Simulation summary

Ru2Al3 [I4/mmm, #139], antisite disorder, Bragg–Williams order parameter 0.00, with 1 for perfect order and 0 for complete disorder, initialized ferromagnetically by DFT (PBEsol) (remark: the lattice partly rebuilt itself on relaxing; a cell changed shape, which a film might not allow; relaxed without spin) => typical spacing from one ruthenium atom to the closest other ruthenium atom 2.70 angstrom, typical separation of Ru from its nearest Al neighbour 2.50 angstrom, typical spacing from one aluminum atom to the closest other aluminum atom 2.63 angstrom
nickel monosilicide [Pnma, #62], randomly placed Ru atoms on Ni sites, 6.2 defects per 100 lattice sites, i.e. 12% of the Ni sublattice by DFT (PBEsol) (remark: a cell changed shape, which a film might not allow) => typical spacing from one ruthenium atom to the closest other ruthenium atom 3.55 angstrom, typical separation of Ru from its nearest Ni neighbour 2.73 angstrom, typical separation of Ru from its nearest Si neighbour 2.32 angstrom, typical spacing from one nickel atom to the closest other nickel atom 2.67 angstrom, typical separation of Ni from its nearest Si neighbour 2.28 angstrom, typical spacing from one silicon atom to the closest other silicon atom 2.62 angstrom